Formula & Space group & Method & Result & measured \\
\hline
MgZrRhZn & F-43m & DFT (r2SCAN) & calculated band gap 0.00 eV & - \\
AgHfInS$_{4}$ & Imma & DFT (r2SCAN) & electron density of states mass 0.38 m_e; effective density of conduction states at 300 K 6e+18 per cm³; distance to the next conduction band 0.43 eV; hole mass 0.79 m_e; hole density of states mass 1.1 m_e; effective density of valence states at 300 K 3e+19 per cm³ & - \\
tetragonal C24H28LiN8PrS4 & I-4 & r²SCAN+rVV10 & electrons per atom (filled shells, H 1s) 0.6; band centre from the valence band top (filled shells, H 1s) -5.47 eV; electrons per atom (filled shells, S 3p) 4.4; band centre from the valence band top (filled shells, S 3p) -1.36 eV & - \\
C$_{32}$H$_{20}$Cl$_{4}$Cu$_{2}$N$_{2}$O$_{8}$ & C2/m & r²SCAN+rVV10 & formation energy -0.24 eV/atom & - \\
As$_{2}$OYb$_{4}$ & I4/mmm & DFT (r2SCAN) & elastic constant (C11) 156 GPa; elastic constant (C12) 25.7 GPa; elastic constant (C13) 31.7 GPa; elastic constant (C33) 138 GPa; elastic constant (C44) 37.6 GPa; elastic constant (C66) 42.0 GPa & - \\
ordered BaPt$_{3}$Sn$_{0.5}$Ge$_{0.5}$ & C2/m & DFT (r2SCAN) & mean interband ε2 from 800 to 2500 nm 31 & - \\
Cl$_{6}$NaScV & P$\bar{3}$1c & r²SCAN+U & mean Bader basin volume (Na) 9.7 Å³; mean Bader basin volume (Sc) 9.6 Å³; mean Bader basin volume (V) 11.4 Å³; mean Bader basin volume (Cl) 31.0 Å³ & - \\
ammonium pentazolate & Pcca & r²SCAN+rVV10 & shear modulus 7.9 GPa; Young's modulus 21.4 GPa; Poisson ratio 0.35; density 1.63 g/cm³; hydrostatic bulk modulus 18.6 GPa; universal anisotropy index 2.8 & NH4N5 (solid): density 1.486 g/cm³ \\